Simulation summary

[r²SCAN] ClO7TaW (space group P-1, No. 2): electronic part of the relative permittivity (ε_el) = 4.52
[r²SCAN] NaO3RbSi (space group Pna2_1, No. 33): electronic part of the relative permittivity (ε_el) = 2.55, frequency of the lowest-lying optic mode at the zone centre = 61 1/cm, highest zone-centre phonon wavenumber with the longitudinal-optical (LO) correction = 1086 1/cm, mean wavenumber of the polar vibrational modes = 148 1/cm
[r²SCAN] LiTmO2 (space group Pnma): electronic part of the relative permittivity (ε_el) = 3.49, lowest optical phonon frequency = 59 1/cm, highest zone-centre phonon wavenumber with the longitudinal-optical (LO) correction = 720 1/cm, frequency ω for in-phase motion of lithium and its periodic copies = 446 1/cm
[HSE06] As2Be2Mg (space group P-3m1, No. 164): electronic part of the relative permittivity (ε_el) = 9.46, frequency of the lowest-lying optic mode at the zone centre = 100 1/cm, highest zone-centre phonon wavenumber with the longitudinal-optical (LO) correction = 507 1/cm
[r²SCAN] Ca2MgO6Te (space group R-3, No. 148): electronic part of the relative permittivity (ε_el) = 3.44, frequency of the lowest-lying optic mode at the zone centre = 37 1/cm, highest zone-centre phonon wavenumber with the longitudinal-optical (LO) correction = 787 1/cm, mean wavenumber of the polar vibrational modes = 77 1/cm
[r²SCAN] BeBrN3 (space group C2/m, No. 12): electronic part of the relative permittivity (ε_el) = 2.90
[r²SCAN] Ca3In2N4 (space group C2/m, No. 12): electronic part of the relative permittivity (ε_el) = 6.64, frequency of the lowest-lying optic mode at the zone centre = 92 1/cm, highest zone-centre phonon wavenumber with the longitudinal-optical (LO) correction = 586 1/cm, mean wavenumber of the polar vibrational modes = 193 1/cm
[r²SCAN] BKO8S2 (space group P4/ncc, No. 130): electronic part of the relative permittivity (ε_el) = 2.37, lowest optical phonon frequency = 56 1/cm, highest zone-centre phonon wavenumber with the longitudinal-optical (LO) correction = 1422 1/cm, negative-permittivity bandwidth in the 770–1250 cm⁻¹ range = 37 1/cm